Simulation summary

cubic Nb3Sb2Te5 (space group I-43m) by hybrid DFT (HSE06) => calculated band gap Eg 1.3 eV
orthorhombic AgHgVO4 (space group Pnma) by DFT (r2SCAN) => rigidity modulus 15 GPa, modulus of elasticity 41 GPa
3R-MoS2 (space group R3m), (11-20) surface by the study of adsorption in HSE06 (starting from r2SCAN's structures) => HSE06-calculated hydrogen adsorption energy ΔE_H -0.74 eV
monoclinic PtMoO4 (space group C2/c) by r2SCAN+U => atomic volume 16 Å^3/atom
triclinic LiAgCuMg4In2AlS10 (space group P1) by DFT (r2SCAN) => formation energy from the elements -1.2 eV per atom
PbCu2O3 (space group C2/m) by r2SCAN+U+rVV10 => calculated band gap Eg 1.0 eV
Co2TaAsO6 (space group R-3) by r2SCAN+U+rVV10 => atomic volume 12 Å^3/atom
BaPtSb (space group P-6m2) by r2SCAN+rVV10 => atomic volume 29 Å^3/atom
full-Heusler Fe2TiSi(110) slab, no spin by DFT (r2SCAN) => γ_surf 3.0 J/m²
monoclinic TlCu6Cd6Al5S18 (space group Cm) by r2SCANh => atomic volume 21 Å^3/atom
orthorhombic ferric molybdate by r2SCANh => calculated minimum direct band gap 3.47 eV, mass per unit volume 3.53 g cm⁻³, energy above the convex hull of competing phases -17 meV atom⁻¹
hexagonal HfTi2SbN2(10-12) slab (space group P63/mmc) by DFT (r2SCAN) => workfunction 3.3 eV